Calculated properties

Q: What does PBEsol ΔSCF on r2SCAN+rVV10 geometries give for a Cl atom (in Cl4Si2; bonded to Si; one of 4 alike) of reacted Si2Cl6 (split into Cl4Si2 (on O) and 2 × Cl (on Hf)) on bare m-HfO₂(001) surface (θ = 0.95 nm⁻²) (remark: its lab check passed, but had no case like this; the surface is metastable, as it has a lower form; other products may be lower)?
A: The binding energy Eb of the chlorine 2p3/2 level with respect to the vacuum level of the surface without adsorbates (calibrated to one measured line) is 204.62 eV.

Q: What does r2SCAN ΔSCF on r2SCAN+rVV10 geometries give for a Cl atom (in Cl4Ta; bonded to Ta) of the adsorbed product of the step O-H* + TaCl5 → O-TaCl4* + HCl on hydroxylated monoclinic ZrO₂(1̄11) surface (4.5 bridging OH/nm²) (θ = 0.75 nm⁻²) (remark: its lab check passed, but had no case like this; the product may have lower forms)?
A: The binding energy Eb of the chlorine 2p3/2 level with respect to the vacuum level of the surface without adsorbates (calibrated to one measured line) is 203.12 eV.

Q: What does r2SCAN ΔSCF on r2SCAN+rVV10 geometries give for a Cl atom (in Cl2Si; bonded to Si, and to Al of the surface; Cl-Si 2.35 Å, Cl-surface Al 2.28 Å) of the adsorbed product of the step SiCl3* → SiCl2* + Cl* (earlier: Si2Cl6 dissociates at its bond to SiCl3; SiCl3 = trichlorosilyl) on clean (0001) face of Al₂O₃ in the alpha phase (θ = 0.73 nm⁻²) (remark: its lab check passed, but had no case like this; the product may have lower forms)?
A: The binding energy Eb of the chlorine 2p3/2 level with respect to the vacuum level of the surface without adsorbates (calibrated to one measured line) is 205.21 eV.